B3LYP-D4/C-PCM with 12 explicit outer waters gives aqueous [SnF4(OH)2]²⁻ (octahedral, singlet) a mean bond length from Sn to F of 2.042 Å, a mean bond length from Sn to hydroxide of 2.025 Å, a number of hydrogen bonds donated to the outer waters of 2 and a number of hydrogen bonds accepted from the outer waters of 9.
B3LYP-D4/C-PCM with 12 explicit outer waters predicts that [SnF3(H2O)3]⁺ in aqueous solution (octahedral, spin multiplicity 1) has a mean bond length from Sn to F of 1.994 Å, a mean bond length from Sn to water of 2.101 Å, a number of hydrogen bonds donated to the outer waters of 6 and a number of hydrogen bonds accepted from the outer waters of 3.
B3LYP-D4/C-PCM with 12 explicit outer waters predicts that aqueous [SnF2(OH)]⁻ (trigonal pyramidal, singlet) has a mean bond length from Sn to F of 2.115 Å, a mean bond length from Sn to hydroxide of 2.102 Å, a number of hydrogen bonds donated to the outer waters of 1 and a number of hydrogen bonds accepted from the outer waters of 5.